| crystal | space group | system | functional | remark | result | lab value |
|---|---|---|---|---|---|---|
| Mo₂WSe₆ | P3m1 | - | PBE0@PBE | - | calculated smallest valence-to-conduction band gap at the same k-point 2.503 eV | - |
| InGaS2 | - | sheet | r2SCAN | without LO-TO splitting | maximum zone-center phonon frequency (no LO-TO splitting) 328 cm⁻¹ | - |
| Nb2Se5 | Cmmm | - | HSE06 | - | calculated energy band gap 0.00 eV | - |
| PbHgO₃ | R32 | -1% equibiaxial strain in (0001) | PBEsol | doubtful | mean density of states in a window of roughly ±0.2 eV centred on E_F 0.170 states/eV per atom | - |
| LiV2O4 | Fd-3m | - | LDA | - | total magnetic moment per atom 0.25 Bohr magnetons per atom | - |
| Y3ScO6 | R3 | +1% biaxial strain in the (10-10) plane, other dimensions held | LDA | - | electron effective mass m* 0.68 m_e | - |
| Zr₃HfO₈ | I-42m | - | r2SCAN | - | average volume per atom 11.2 Å3/atom | - |
| B2 cesium chloride | - | +0.5% equibiaxial strain in (001) | PBE | - | average ε_∞ 2.726 | unstrained CsCl (Pm-3m): electronic permittivity = 2.6 (table mostly at 300 K) |